Computed values

When IrSc2O6 (P4_2/mnm, tetragonal) is calculated with r²SCAN, the ΔHf is -2.42 eV atom⁻¹. We ran PBE on Ga2Li3 (R-3m, rhombohedral) and found that its ΔHf is -0.33 eV atom⁻¹. We ran r²SCAN+U on V4Cr3Li3O10 (C2/m, monoclinic) and found that its ΔHf is -2.29 eV atom⁻¹. We ran r²SCAN on AlKSiS4 (P422, tetragonal) and found that its ΔHf is -1.25 eV atom⁻¹. When MgCN2 (I-4m2, tetragonal) is calculated with r²SCAN, the ΔHf is -0.65 eV atom⁻¹. When MgCN2 (R-3m) is measured, the formation enthalpy is -60.3 kcal/mol (298 K). When OsNa5O6 (C2/m, monoclinic) is calculated with r²SCAN+rVV10, the ΔHf is -1.65 eV atom⁻¹. We ran r²SCAN+rVV10 on SrCu2O3 (I41/amd) and found that its ΔHf is -1.56 eV atom⁻¹. When NbKSiO5 (P-3m1, trigonal) is calculated with r²SCAN, the ΔHf is -2.84 eV atom⁻¹. We ran r²SCAN+U on Mn3As2O8 (C2/m, monoclinic) and found that its ΔHf is -1.81 eV atom⁻¹. Experiment gives Mn3As2O8 (phase not stated) a formation enthalpy of -2366.3 kJ/mol (single crystal, 298.15 K). When IrMg2H5 (Cmcm, orthorhombic) is calculated with r²SCAN+rVV10, the ΔHf is -0.43 eV atom⁻¹. We ran r²SCAN+rVV10 on Cs3La2Cl9 (P-3m1) and found that its ΔHf is -2.59 eV atom⁻¹. We ran r²SCAN+rVV10 on Hf2TeO6 (C2/c) and found that its ΔHf is -2.86 eV atom⁻¹. We ran r²SCAN on BeScP (P4/nmm, tetragonal) and found that its ΔHf is -0.78 eV atom⁻¹. We ran r²SCAN+rVV10 on Pb4HgK2 (I-42m, tetragonal) and found that its ΔHf is -0.09 eV atom⁻¹. We ran r²SCAN+rVV10 on HfK2F6 (Fm-3m, cubic) and found that its ΔHf is -3.65 eV atom⁻¹. When Ti8O (P-3m1, trigonal) is calculated with PBE, the ΔHf is -0.57 eV atom⁻¹.